With r²SCAN+U, we obtain for the (11-20) surface of rhombohedral BiFeO3 in R3c (on: cation) an adsorption energy of CO on a metal or metalloid ion of -0.43 eV.